DFT results

tetragonal TaSn2Ba3KO10 [No. 107] by DFT-HSE06 => theoretical E_g^dir 3.18 eV
cubic HfTmN2 [No. 227] by DFT-r2SCAN => bulk elastic modulus 237 GPa
AcPdTl [Pnma] by DFT-r2SCAN => theoretical band gap E_g 0.00 eV
hexagonal BaSi4O9 [No. 188] by HSE06 with spin-orbit coupling where it matters, at 300 K => density of states effective mass for electrons m_de with the HSE06 hybrid functional 0.61 m_e
zinc-blende CdS [F-43m], (110) surface by r²SCAN+rVV10 => IP 6.27 eV; vs experimental value: CdS (phase not stated): ionisation energy = 6.7 eV (single crystal, (110) face, 1x1 surface)
AcAl2 [Fd-3m], (311) surface by DFT-r2SCAN => surface energy σ 0.97 J m-2
Cs2ZnTiSe4 [Fddd] by r²SCAN+rVV10 => theoretical E_g^dir 2.19 eV
tetragonal HfULu2O8 [No. 82], ion: O, by: vacancy, directions: 3 by HSE06 (on a learned potential's structures, which DFT didn't relax again where its forces were small, with any size correction from that potential's own relaxations, and in HSE06's lattice) (remark: here with no correction for the supercell's size) => activation energy for oxygen migration in all three dimensions by the vacancy mechanism, calculated with HSE06 0.60 eV
AlTi15O32 [Cm] by r²SCAN+U => modulus of rigidity 63 GPa, Young's modulus E 170 GPa
tetragonal MoW2N3 [No. 99] by DFT-r2SCAN => net spin moment 0.00 μ_B/atom
monoclinic Bi2Cs4S [No. 12] by r²SCAN+rVV10 => enthalpy of formation -0.78 eV/atom
rhombohedral Ga4Ni5Co2Sb4 [No. 166] by DFT-r2SCAN => crystallographic density D_x 8.63 g/cm³, energy relative to competing phases 45 meV/atom, DOS at E_F 0.42 per eV per atom